Ca$_{4}$Bi$_{4}$O$_{8}$IBr$_{2}$Cl (P1, No. 1) / DFT (PBEsol) (remark: doubtful) / direction-averaged hole mass m$_{h}$ (harmonic mean) 2.307 m0